Q: What does r2SCAN+rVV10 with HSE06 band edges give for C2/m Al2O3(100) on P-4m2 AlInP2(001) [zincblende (100)]?
A: The band offset VBM(Al2O3) − VBM(AlInP2) is -3.36 eV and the band offset CBM(Al2O3) − CBM(AlInP2) is 1.09 eV.